We ran r²SCAN on N on Si's site at the 30° Shockley partial in Si (Fd-3m) (Burgers vector 1/6⟨112⟩, line along ⟨110⟩, glide plane (111), core structure: glide set, with its core atoms paired along the line, one defect per 15.4 Å of line) (remark: not checked against measurements) and found that its transition level above the bulk valence band (+1/0, in the bulk) is 0.14 eV and its transition level above the bulk valence band (0/-1, in the bulk) is 0.68 eV.

We ran HSE06 on r²SCAN geometries on the N monovacancy at a mixed-type threading dislocation (b = a + c) in aluminium nitride (P6_3mc, hexagonal) (1/3⟨11-23⟩ dislocation on (1-100), line parallel to [0001], energetically preferred core among those found, defect–defect distance along the line 10.0 Å) (remark: not checked against measurements) and found that its transition level above the bulk valence band (-2/-3, at the core) is 3.94 eV, its transition level above the bulk valence band (+3/+2, in the bulk) is 0.79 eV, its transition level above the bulk valence band (+2/+1, in the bulk) is 0.89 eV, its transition level above the bulk valence band (+1/0, in the bulk) is 4.23 eV, its transition level above the bulk valence band (0/-1, in the bulk) is 4.75 eV and its transition level above the bulk valence band (-1/-2, in the bulk) is 5.45 eV.

When substitutional Cr on the Ga site at the As-core 90° Shockley partial in gallium(III) arsenide (F-43m, cubic) (Burgers vector 1/6⟨112⟩, line along ⟨110⟩, glide plane (111), core structure: glide set, with the double-period reconstruction, one defect per 16.0 Å of line) is calculated with r²SCAN (remark: not checked against measurements; includes the potential of a charged line, which depends on the cell), the transition level above the bulk valence band (-1/-2, at the core) is 0.67 eV.

When substitutional Al on the Si site at the Si-core 90° Shockley partial in the basal plane of carborundum (P6_3mc, hexagonal) (4H polytype, Burgers vector 1/3⟨1-100⟩, line along ⟨11-20⟩, glide plane (0001), core structure: glide set, with the double-period reconstruction, one defect per 12.3 Å of line) is calculated with r²SCAN (remark: not checked against measurements), the transition level above the bulk valence band (+1/-1, at the core) is 0.84 eV.

We ran HSE06 on r²SCAN geometries on vacancy on the Ga sublattice at a threading edge dislocation (Burgers vector a) of gallium(III) nitride (P6_3mc, hexagonal) (Burgers vector 1/3⟨11-20⟩, line along [0001], glide plane (1-100), core structure: 5/7 ring, one defect per 10.4 Å of line) (remark: not checked against measurements) and found that its transition level above the bulk valence band (-1/-2, in the bulk) is 1.78 eV and its transition level above the bulk valence band (-2/-3, in the bulk) is 2.27 eV.